Calculated properties

* amorphous indium gallium oxide with an atomic In:Ga ratio of 1:1, Ga atom (bonded to 5 O; 2.91 Å from the defect) at interstitial H (charge -1; as a hydroxyl; nearest metals In at 2.7 Å, In at 2.7 Å, Ga at 2.9 Å, In at 3.0 Å and In at 3.0 Å): r²SCAN (remark: not checked against measurements; a learned potential made the glass; metals trap two of the electrons, and in HSE06 such forms are almost never as stable as charge +1; without the cell's charged background, about 0.2 eV higher per unit of positive charge; with the core hole its sign may differ) initial-state ΔBE(Ga 1s) vs. the Ga mean in the defect-free film -0.08 eV, ΔEB(Ga 1s, initial state) with respect to the same site in the defect-free cell 0.20 eV
* amorphous InGaZnO4 of low density (5.24 g/cm³), Ga atom (bonded to 5 O; to 4 O without the defect; 3.01 Å from the defect) at interstitial H (charge -1; as a hydroxyl; nearest metals In at 2.6 Å, Zn at 2.6 Å, Ga at 3.0 Å, Ga at 3.0 Å and Ga at 3.1 Å): r²SCAN (remark: not checked against measurements; a learned potential made the glass; metals trap two of the electrons, and in HSE06 such forms are almost never as stable as charge +1; without the cell's charged background, about 0.2 eV higher per unit of positive charge; with the core hole its sign may differ) initial-state ΔBE(Ga 1s) vs. the Ga mean in the defect-free film -0.20 eV, ΔEB(Ga 1s, initial state) with respect to the same site in the defect-free cell -0.21 eV
* amorphous In-Ga-Zn oxide (In:Ga:Zn = 1:1:4), Ga atom (neighbours O at 1.82, 1.85, 1.91 and 1.92 Å; nearest metal Zn at 2.96 Å), defect-free, quenched sample 3: r²SCAN (remark: not checked against measurements; a learned potential made the glass) initial-state ΔBE(Ga 1s) vs. the Ga mean in the defect-free film 0.17 eV
* amorphous mixed oxide of indium, gallium and zinc in the atomic proportions 1:1:2, Ga atom (neighbours O at 1.82, 1.85 and 1.89 Å; H at 1.56 Å; nearest metal Ga at 2.97 Å; 1.56 Å from the defect) at interstitial H (charge -1; as H on metal; nearest metals Ga at 1.6 Å, Zn at 2.1 Å, Ga at 2.6 Å, Zn at 2.7 Å and Ga at 3.1 Å): r²SCAN (remark: not checked against measurements; a learned potential made the glass; usually not the lowest form at this charge; without the cell's charged background, about 0.2 eV higher per unit of positive charge; with the core hole its sign may differ) initial-state ΔBE(Ga 1s) vs. the Ga mean in the defect-free film 0.01 eV, ΔEB(Ga 1s, initial state) with respect to the same site in the defect-free cell -0.15 eV
* amorphous indium gallium oxide with an atomic In:Ga ratio of 1:2, Ga atom (bonded to 5 O; 3.80 Å from the defect) at an O vacancy holding one H (charge -1; as H on metal; the missing O was bonded to 4 Ga; nearest metals Ga at 1.7 Å, Ga at 2.0 Å, Ga at 2.2 Å, Ga at 2.2 Å and Ga at 3.3 Å): r²SCAN (remark: not checked against measurements; a learned potential made the glass; it may ionize in a larger cell; metals trap two of the electrons, and in HSE06 such forms are almost never as stable as charge +1; without the cell's charged background, about 0.2 eV higher per unit of positive charge; with the core hole its sign may differ) initial-state ΔBE(Ga 1s) vs. the Ga mean in the defect-free film 0.07 eV, ΔEB(Ga 1s, initial state) with respect to the same site in the defect-free cell 0.09 eV
* amorphous In-Ga-Zn oxide (In:Ga:Zn = 1:4:1), Ga atom (neighbours O at 1.85, 1.85, 1.89 and 1.89 Å; nearest metal Ga at 2.98 Å; 2.15 Å from the defect) at an O vacancy (charge +2; the missing O was bonded to 1 In and 2 Ga; nearest metals Ga at 1.7 Å, Ga at 2.1 Å, In at 2.8 Å, Zn at 3.0 Å and Ga at 3.4 Å): r²SCAN (remark: not checked against measurements; a learned potential made the glass; without the cell's charged background, about 0.2 eV higher per unit of positive charge; with the core hole its sign may differ) initial-state ΔBE(Ga 1s) vs. the Ga mean in the defect-free film 0.69 eV, ΔEB(Ga 1s, initial state) with respect to the same site in the defect-free cell 0.54 eV
* amorphous mixed oxide of indium, gallium and zinc in the atomic proportions 2:3:1, Ga atom (neighbours O at 1.80, 1.83 and 1.86 Å; H at 1.65 Å; nearest metal Ga at 2.89 Å; 1.61 Å from the defect) at an O vacancy holding one H (charge -1; as H on metal; the missing O was bonded to 1 In and 2 Ga; nearest metals Ga at 1.6 Å, Ga at 2.2 Å, In at 2.5 Å, Ga at 2.7 Å and Ga at 3.5 Å): r²SCAN (remark: not checked against measurements; a learned potential made the glass; it may ionize in a larger cell; metals trap two of the electrons, and in HSE06 such forms are almost never as stable as charge +1; without the cell's charged background, about 0.2 eV higher per unit of positive charge; with the core hole its sign may differ) initial-state ΔBE(Ga 1s) vs. the Ga mean in the defect-free film 0.20 eV, ΔEB(Ga 1s, initial state) with respect to the same site in the defect-free cell 0.22 eV
* amorphous mixed oxide of indium, gallium and zinc in the atomic proportions 2:1:1, Ga atom (bonded to 5 O; to 4 O without the defect; 3.38 Å from the defect) at an O vacancy holding one H (charge -1; as H on metal; the missing O was bonded to 2 In and 2 Zn; nearest metals Zn at 1.5 Å, Zn at 2.1 Å, In at 2.5 Å, In at 2.5 Å and In at 2.9 Å): r²SCAN (remark: not checked against measurements; a learned potential made the glass; it may ionize in a larger cell; metals trap two of the electrons, and in HSE06 such forms are almost never as stable as charge +1; includes a lasting rearrangement of the glass; without the cell's charged background, about 0.2 eV higher per unit of positive charge; with the core hole its sign may differ) initial-state ΔBE(Ga 1s) vs. the Ga mean in the defect-free film -0.10 eV, ΔEB(Ga 1s, initial state) with respect to the same site in the defect-free cell 0.20 eV
* amorphous gallium zinc oxide with an atomic Ga:Zn ratio of 5:1, Ga atom (bonded to 4 O; to 5 O without the defect; 2.84 Å from the defect) at an O vacancy (charge +2; the missing O was bonded to 3 Ga; nearest metals Ga at 2.3 Å, Ga at 2.3 Å, Ga at 2.6 Å, Ga at 2.8 Å and Ga at 3.5 Å): r²SCAN (remark: not checked against measurements; a learned potential made the glass; without the cell's charged background, about 0.2 eV higher per unit of positive charge; with the core hole its sign may differ) initial-state ΔBE(Ga 1s) vs. the Ga mean in the defect-free film 0.20 eV, ΔEB(Ga 1s, initial state) with respect to the same site in the defect-free cell 0.14 eV
* amorphous mixed oxide of indium, gallium and zinc in the atomic proportions 3:2:1, Ga atom (bonded to 5 O; 3.98 Å from the defect) at interstitial H (charge +1; as a hydroxyl; nearest metals In at 2.4 Å, In at 2.6 Å, Ga at 2.6 Å, Ga at 2.6 Å and Zn at 2.7 Å): r²SCAN (remark: not checked against measurements; a learned potential made the glass; without the cell's charged background, about 0.2 eV higher per unit of positive charge; with the core hole its sign may differ) initial-state ΔBE(Ga 1s) vs. the Ga mean in the defect-free film 0.00 eV, ΔEB(Ga 1s, initial state) with respect to the same site in the defect-free cell 0.03 eV
* amorphous mixed oxide of indium, gallium and zinc in the atomic proportions 2:1:2, Ga atom (neighbours O at 1.81, 1.82, 1.86 and 1.91 Å; nearest metal Ga at 3.20 Å), quenched, defect-free, sample ID 1: r²SCAN (remark: not checked against measurements; a learned potential made the glass) initial-state ΔBE(Ga 1s) vs. the Ga mean in the defect-free film 0.30 eV
* Ga2O3 in the amorphous phase, Ga atom (with a share of the trapped electrons; neighbours O at 1.88, 1.88 and 1.94 Å; nearest metal Ga at 2.46 Å; 1.31 Å from the defect) at an O vacancy holding one H (charge -1; as H on metal; the missing O was bonded to 3 Ga; nearest metals Ga at 1.3 Å, Ga at 1.8 Å, Ga at 2.5 Å, Ga at 3.0 Å and Ga at 3.1 Å): r²SCAN (remark: not checked against measurements; a learned potential made the glass; metals trap two of the electrons, and in HSE06 such forms are almost never as stable as charge +1; without the cell's charged background, about 0.2 eV higher per unit of positive charge; with the core hole its sign may differ) initial-state ΔBE(Ga 1s) vs. the Ga mean in the defect-free film 0.31 eV, ΔEB(Ga 1s, initial state) with respect to the same site in the defect-free cell 0.48 eV
* amorphous gallium zinc oxide with an atomic Ga:Zn ratio of 1:1, Ga atom (with a share of the trapped electrons; neighbours O at 1.94, 2.01 and 2.02 Å; nearest metal Zn at 2.72 Å; 1.62 Å from the defect) at an O vacancy (charge 0; the missing O was bonded to 1 Ga and 3 Zn; nearest metals Ga at 1.6 Å, Zn at 1.8 Å, Zn at 2.5 Å, Zn at 2.7 Å and Ga at 3.6 Å): r²SCAN (remark: not checked against measurements; a learned potential made the glass; with the core hole its sign may differ) initial-state ΔBE(Ga 1s) vs. the Ga mean in the defect-free film -0.13 eV, ΔEB(Ga 1s, initial state) with respect to the same site in the defect-free cell -0.23 eV
* amorphous In-Ga oxide (In:Ga = 1:5), Ga atom (bonded to 6 O; 3.44 Å from the defect) at an O vacancy holding two H (charge 0; as two H on metals; the missing O was bonded to 1 In and 3 Ga; nearest metals Ga at 2.1 Å, Ga at 2.1 Å, In at 2.3 Å, Ga at 2.8 Å and In at 3.5 Å): r²SCAN (remark: not checked against measurements; a learned potential made the glass; with the core hole its sign may differ) initial-state ΔBE(Ga 1s) vs. the Ga mean in the defect-free film -0.44 eV, ΔEB(Ga 1s, initial state) with respect to the same site in the defect-free cell -0.04 eV
* amorphous gallium zinc oxide with an atomic Ga:Zn ratio of 2:1, Ga atom (with a share of the trapped electrons; neighbours O at 1.81, 1.93 and 1.99 Å; nearest metal Ga at 2.59 Å; 1.4 Å from the defect) at an O vacancy (charge 0; the missing O was bonded to 2 Ga and 2 Zn; nearest metals Ga at 1.4 Å, Ga at 1.6 Å, Zn at 2.1 Å, Zn at 2.6 Å and Ga at 3.4 Å): r²SCAN (remark: not checked against measurements; a learned potential made the glass; with the core hole its sign may differ) initial-state ΔBE(Ga 1s) vs. the Ga mean in the defect-free film 0.14 eV, ΔEB(Ga 1s, initial state) with respect to the same site in the defect-free cell 0.32 eV
* amorphous indium gallium oxide with an atomic In:Ga ratio of 3:1, Ga atom (with a share of the trapped electrons; neighbours O at 1.87, 2.00, 2.04 and 2.08 Å; nearest metal In at 2.64 Å; 1.99 Å from the defect) at an O vacancy (charge 0; the missing O was bonded to 1 In and 2 Ga; nearest metals Ga at 2.0 Å, In at 2.0 Å, Ga at 2.7 Å, Ga at 3.2 Å and In at 3.5 Å): r²SCAN (remark: not checked against measurements; a learned potential made the glass; with the core hole its sign may differ) initial-state ΔBE(Ga 1s) vs. the Ga mean in the defect-free film 0.17 eV, ΔEB(Ga 1s, initial state) with respect to the same site in the defect-free cell 0.25 eV